α-cristobalite SiO2(101) with 4.9 single silanols per nm², band of the symmetric C-H stretch of CH2 bonded to two C (mixed with the C-H stretch of CH2 bonded to two C; the lower in wavenumber of 2 such; one mode per cell) at the reacting site after the step O-H* + Ir(EtCp)(cod) → O-Ir(cod)* + EtCpH (cod = 1,5-cyclooctadiene), 1.6 nm² cell
functional: rev-vdW-DF2
remark: such values missed their lab check in r2SCAN+rVV10; the product may have lower forms
harmonic wavenumber: 2908 cm-1